Calculated properties

Calculations on the In-In pair (In(Ge)–In(Ge)) in diamond-cubic Ge (μ_tot(q = 0) = 0 μB, μ_tot(q = -1) = 1 μB) with HSE06 (remark: the pair isn't bound at some charges; such energies were too low in their lab check) yield a vertical PL energy, conduction band electron captured by the defect at q = 0 of 0.34 eV, a Franck-Condon photoionization energy for electron release from charge -1 of 0.62 eV, an E_em^vert (h⁺ capture, initial q = -1) of 0.17 eV and a vertical photoionization energy for hole emission from charge state 0 of 0.45 eV.
With DD-r2SCAN, we obtain for a substitutional Au impurity at the Ti site (Au(Ti)) in tetragonal SrTiO3 (I4/mcm) (μ_tot(q = +1) = 0 μB, μ_tot(q = 0) = 1 μB) (remark: one charge is never the lowest (negative U); depends on the cell's size; may include a distortion of the host itself; such values missed their lab check) a vertical PL energy, conduction band electron captured by the defect at q = +1 of 0.25 eV, a Franck-Condon photoionization energy for electron release from charge 0 of 2.98 eV, an E_em^vert (h⁺ capture, initial q = 0) of 0.77 eV and a vertical photoionization energy for hole emission from charge state +1 of 3.50 eV.
With DD-r2SCAN, we obtain for a substitutional Cr impurity at the In site (Cr(In)) in zinc-blende InP (μ_tot(q = +1) = 2 μB, μ_tot(q = 0) = 3 μB) (remark: may be a broken-symmetry spin state; such values missed their lab check) a vertical PL energy, conduction band electron captured by the defect at q = +1 of 0.94 eV, a Franck-Condon photoionization energy for electron release from charge 0 of 1.33 eV, an E_em^vert (h⁺ capture, initial q = 0) of 0.14 eV and a vertical photoionization energy for hole emission from charge state +1 of 0.54 eV.
With DD-r2SCAN, we obtain for a substitutional Se impurity at the O site (Se(O)) in beta-Ga2O3 (O site in a shell of 4 Ga, mean radius 2.01 Å, charge states +4 and +3 with net moments of 0 μB and 1 μB respectively, the +3 state being metastable) (remark: it has rearranged away from the named sites; one charge is never the lowest (negative U); an unsure charge correction; the host also self-traps holes; such values missed their lab check) an E_em^vert (h⁺ capture, initial q = +3) of 0.75 eV.
With HISS, we obtain for vanadium (V, which isn't a vacancy) on La's site in hexagonal La2O3 (P-3m1) (net spin 0 μB at charge +2 and 1 μB at charge +1) (remark: such values missed their lab check) a vertical PL energy, conduction band electron captured by the defect at q = +2 of 1.81 eV and a Franck-Condon photoionization energy for electron release from charge +1 of 4.84 eV.
Calculations on Al on Ga's site next to a vacancy of Ga in wurtzite GaN (P63mc) (net spin 2 μB at charge -1 and 1 μB at charge -2) with r²SCAN (remark: such energies were too low in their lab check) yield a vertical PL energy, conduction band electron captured by the defect at q = -1 of 0.66 eV, a Franck-Condon photoionization energy for electron release from charge -2 of 1.37 eV, an E_em^vert (h⁺ capture, initial q = -2) of 0.99 eV and a vertical photoionization energy for hole emission from charge state -1 of 1.71 eV.
With HISS, we obtain for substitutional Zn (Zn(C)) in C (Fd-3m) (μ_tot(q = -1) = 1 μB, μ_tot(q = -2) = 0 μB) (remark: such values missed their lab check) a vertical PL energy, conduction band electron captured by the defect at q = -1 of 2.52 eV, a Franck-Condon photoionization energy for electron release from charge -2 of 2.87 eV, an E_em^vert (h⁺ capture, initial q = -2) of 3.15 eV and a vertical photoionization energy for hole emission from charge state -1 of 3.50 eV.
Calculations on a substitutional Rh impurity at the Hf site (Rh(Hf)) in HfZrO4 (Pc) (μ_tot(q = -1) = 0 μB, μ_tot(q = -2) = 1 μB) with DD-r2SCAN (remark: a lower electronic state was found; such values missed their lab check) yield a vertical PL energy, conduction band electron captured by the defect at q = -1 of 0.95 eV and a Franck-Condon photoionization energy for electron release from charge -2 of 3.94 eV.
With DD-r2SCAN, we obtain for a substitutional Co impurity at the Al site (Co(Al)) in sapphire (Al2O3) (total magnetic moment 2 μB for q = 0 and 3 μB for q = -1, metastable configuration at q = 0) (remark: a lower electronic state was found; such values missed their lab check) a vertical PL energy, conduction band electron captured by the defect at q = 0 of 5.54 eV, a Franck-Condon photoionization energy for electron release from charge -1 of 8.38 eV, an E_em^vert (h⁺ capture, initial q = -1) of 1.77 eV and a vertical photoionization energy for hole emission from charge state 0 of 4.60 eV.
With DD-r2SCAN, we obtain for the Se-Pt pair (Se(Si)–Pt(Si)) in diamond cubic Si (μ_tot(q = +1) = 1 μB, μ_tot(q = 0) = 2 μB) (remark: the spin is unsure; such values missed their lab check) a vertical PL energy, conduction band electron captured by the defect at q = +1 of 0.35 eV, a Franck-Condon photoionization energy for electron release from charge 0 of 0.60 eV, an E_em^vert (h⁺ capture, initial q = 0) of 0.55 eV and a vertical photoionization energy for hole emission from charge state +1 of 0.79 eV.
Calculations on W on Hf's site next to interstitial H in monoclinic HfO2 (P21/c) (net spin 2 μB at charge -1 and 1 μB at charge -2, in a metastable form at charge -2) with HSE06 (remark: the host also self-traps holes; such energies were too low in their lab check) yield an E_em^vert (h⁺ capture, initial q = -2) of 4.36 eV.
Calculations on a substitutional Ni impurity at the Ti site (Ni(Ti)) in anatase TiO2 (μ_tot(q = +2) = 2 μB, μ_tot(q = +1) = 1 μB) with HISS (remark: the same atoms are lower as another defect; such values missed their lab check) yield a vertical PL energy, conduction band electron captured by the defect at q = +2 of 1.95 eV.
Calculations on a vacancy of As in zinc-blende AlAs (F-43m) (net spin 0 μB at charge +1 and 1 μB at charge 0) with HSE06 (remark: one charge is never the lowest (negative U); such energies were too low in their lab check) yield a vertical PL energy, conduction band electron captured by the defect at q = +1 of 0.21 eV, a Franck-Condon photoionization energy for electron release from charge 0 of 1.32 eV, an E_em^vert (h⁺ capture, initial q = 0) of 0.77 eV and a vertical photoionization energy for hole emission from charge state +1 of 1.87 eV.
Calculations on a vacancy on the S sublattice (V(S)) in zinc-blende ZnS (μ_tot(q = +2) = 0 μB, μ_tot(q = +1) = 1 μB) with HSE06 (remark: one charge is never the lowest (negative U); such energies were too low in their lab check) yield a vertical PL energy, conduction band electron captured by the defect at q = +2 of 0.40 eV, a Franck-Condon photoionization energy for electron release from charge +1 of 2.44 eV, an E_em^vert (h⁺ capture, initial q = +1) of 0.93 eV and a vertical photoionization energy for hole emission from charge state +2 of 2.98 eV.
With DD-r2SCAN, we obtain for interstitial H in 2H-MoS2 (P63/mmc) (net spin 1 μB at charge 0 and 0 μB at charge -1) (remark: such values missed their lab check) a vertical PL energy, conduction band electron captured by the defect at q = 0 of 0.14 eV, a Franck-Condon photoionization energy for electron release from charge -1 of 0.34 eV, an E_em^vert (h⁺ capture, initial q = -1) of 1.03 eV and a vertical photoionization energy for hole emission from charge state 0 of 1.22 eV.
Calculations on a substitutional N impurity at the O site (N(O)) in HfSiO4 (I41/amd) (total magnetic moment 1 μB for q = +2 and 0 μB for q = +1, metastable configuration at q = +2) with DD-r2SCAN (remark: one charge is never the lowest (negative U); the same atoms are lower as another defect; the spin is unsure; such values missed their lab check) yield a vertical PL energy, conduction band electron captured by the defect at q = +2 of 5.29 eV, a Franck-Condon photoionization energy for electron release from charge +1 of 8.33 eV, an E_em^vert (h⁺ capture, initial q = +1) of 0.26 eV and a vertical photoionization energy for hole emission from charge state +2 of 3.30 eV.